{"formula": "cubic ZrV₂O₇", "sg": "Pa-3", "xc": "HSE06", "E_form [eV/atom]": -2.80}
{"formula": "Mg₃MnTe₄", "sg": "I-42m", "xc": "r2SCAN", "theoretical bandgap [eV]": 2.52}